With HSE06 on r2SCAN+rVV10 geometries, we obtain for Ga-doped wurtzite Al<sub>0.75</sub>Sc<sub>0.25</sub>N with Ga on 8.33% of cation sites ((0001) epitaxial film, -3% biaxial strain, alloy modeled by one Al<sub>32</sub>Sc<sub>12</sub>Ga<sub>4</sub>N<sub>48</sub> SQS, polarization reversal of 48 formula units along the lowest path found without constraints) a computed band gap (at the transition state) of 4.5 eV.